Computed values

Calculations on a neutral osmium vacancy defect in ScOsGe in #189 (27-atom supercell, elemental reference states) with DFT-PBEsol yield an E_form of 0.96 eV.
Calculations on a neutral Li interstitial in double perovskite Cs2NaSbCl6 in Fm-3m (30-atom cell) with DFT-PBEsol yield a total magnetic moment per cell of 1 Bohr magnetons and a largest single-site spin moment (m_max) of 0.353 Bohr magnetons.
Calculations on Cd2Ge2PAs3 in C2 with DFT-r2SCAN yield an elastic-constant Debye temperature T_D of 284.7 K.
Calculations on a K2NiF4-type K2ZnF4(001) slab (slab thickness = 13.0 Å) with DFT-HSE06 yield a surface energy per unit area of 0.20 J m⁻².
Calculations on a neutral Pd vacancy (site 4 of 7) in Pd13Ag3 in Amm2 (32-atom cell, Pd-rich) with PET-OMAD-S (machine-learned potential) yield an E_form of 1.44 eV.
With DFT-PBEsol, we obtain for an Y3NiIn5(10-10) slab in #189 (slab thickness = 19.1 Å) an electron work function of 3.71 eV.
Calculations on a neutral titanium-on-zinc antisite defect in Sc2TiZnN in #123 (30-atom supercell, elemental reference states) with DFT-PBEsol yield an E_form of 2.03 eV.
With DFT-HSE06, we obtain for Ca2Pt4ZnSi3 in #115 a near-Fermi-level density of states (DOS, window half-width ≈ 0.4 eV) of 0.425 states/eV per atom.
With TASK, we obtain for the (001) surface of Li4SeO5 in C2/c (3.9 Å film) an ionization energy of 5.50 eV.
With vdW-DF-cx, we obtain for Pd6CuZn2 in #69 (remark: doubtful: it includes the strain energy of another functional's geometry) an enthalpy of formation of -0.34 eV per atom.
With DFT-PBEsol, we obtain for a neutral cobalt vacancy defect in Fe2Co in #139 (27-atom supercell, Co-rich conditions) an E_form of 2.16 eV.
Calculations on a L12-ordered AgCu3(111) slab (slab thickness = 8.6 Å) with LDA (VWN) yield a near-Fermi-level density of states (DOS, window half-width ≈ 0.2 eV) of 0.265 states/eV per atom.
Calculations on a slab cut parallel to the (110) plane of Nb2WMo (about 9 Å thick, with copper in place of the outermost molybdenum) with DFT-PBEsol yield an average nearest-neighbor distance of 2.653 Å, a vertical height h between the lowest and highest atoms of 6.576 Å and a d_NN between a substituted site and the rest of the film of 2.644 Å.
Calculations on molybdenum at the tantalum position (site 1 of 4) in Ti3Ta4SiC4 in #156 (1 of 16 replaced) with r²SCAN+SOC yield a near-Fermi-level density of states (DOS, window half-width ≈ 0.4 eV) of 0.441 states/eV per atom.
With DFT-r2SCAN, we obtain for ScGaAl in #187 a near-Fermi-level density of states (DOS, window half-width ≈ 0.4 eV) of 0.343 states/eV per atom.
Calculations on Mn3V2PtC2 in Cm with DFT-r2SCAN (remark: doubtful) yield a magnetic moment of 0.71 Bohr magnetons per atom.
With r²SCAN+rVV10, we obtain for Co substituting for Cu in LaCu2Al3 in P6/mmm (1 in 18) a substitution energy of 0.29 eV.
Calculations on a neutral germanium vacancy defect (site 3 of 6) in SnSiGe2 in #25 (32-atom supercell) with DFT (LDA) (remark: doubtful) yield a total magnetic moment per cell of 0.000 Bohr magnetons.
With DFT-HSE06, we obtain for a neutral strontium vacancy defect in SrMg6Ga2 in #123 (36-atom supercell) a near-Fermi-level density of states (DOS, window half-width ≈ 0.4 eV) of 0.367 states/eV per atom.
Calculations on the (10-10) surface of RhZn2Al6 in P-62m (18.4 Å film) with DFT-PBEsol yield a surface energy per unit area of 1.05 J m⁻².
Calculations on a BiInS3(001) slab in #62 (slab thickness = 6.5 Å) with r²SCAN+SOC yield an ionization energy of 6.20 eV.
With DFT-PBEsol, we obtain for a CrRh3(11-20) slab in #187 (slab thickness = 5.3 Å) a calculated band gap of 0.00 eV.
Calculations on the (11-20) surface of MgHf2C in R3m (9.8 Å film) with DFT-HSE06 yield an electron work function of 3.30 eV.
With HSEsol, we obtain for a TaOsSb(110) slab in #216 (slab thickness = 13.1 Å) a calculated direct gap E_g,dir of 0.575 eV.